At the DD-RSH-CAM level, Cl substituting for O in B-ditantalum pentoxide (on the 4e site with 2 Ta neighbours at a mean 1.91 Å) (remark: this method missed its lab check) shows a (+/0) defect level above the top of the valence band of 5.14 eV and a donor ionization energy (+/0) of 0.51 eV. According to harmonic transition-state theory on rev-vdW-DF2, the splitting of surface-bound HCl into chlorine and hydrogen adatoms on the (111) face of iridium precovered with 5.8 oxygen atoms per square nanometer (1.03 nm² cell) (remark: this method missed its lab check on clean surfaces' barriers; any barrier to entering the layer is left out) has a log10 of the unblocked reaction probability per gas-surface encounter at 300 °C (no blocking by the layer) of -0.1.